Calculated properties

PtNiSi2 (space group Pmc21), (110) surface, 8.8 Å film
functional: r2SCAN
computed energy band gap: 0.00 eV

zinc-blende GaBi (space group #216), (110) face, 9.0 Å thin film
functional: RPBE
remark: doubtful: the gap is so narrow that the bands may be crossed or inverted
computed energy band gap: 0.11 eV

cotunnite-type ZrO<sub>2</sub> (space group #62)
functional: PBEsol
computed energy band gap: 2.83 eV
measured: ZrO2 (phase not stated): band gap 5.8 eV

PtCu (space group P-6m2), (11-20) surface, 4.1 Å film
functional: PBE
computed energy band gap: 0.00 eV

Re1 Se4 W1 (space group #2), 2D form, 2L
functional: PBE+D3(BJ)
computed energy band gap: 0.00 eV

Ge1 I1 P1 Sn1 (space group #31), 2D form, 2L
functional: HSE06@PBE
remark: doubtful: the k-points may have missed a band edge, or a crossing of bands
computed energy band gap: 1.41 eV

Co1 F4 Mn1 (space group #65), (100) face, 10.1 Å thin film
functional: r²SCANh
remark: not the ground state
computed energy band gap: 1.54 eV

Mo3Ni (space group Pm-3m), (111) surface, 8.8 Å film
functional: PBE
computed energy band gap: 0.00 eV

Ba1 F7 H1 Sr3 (space group #38)
functional: HSE03
computed energy band gap: 5.75 eV

Al3PAs2 (space group Imm2)
functional: AM05
computed energy band gap: 1.38 eV

Ge2 O6 Ti1 (space group #5)
functional: PBE
computed energy band gap: 4.04 eV

L12 Fe<sub>3</sub>Ge, (111) face, 4.2 Å thin film
functional: r2SCAN
computed energy band gap: 0.00 eV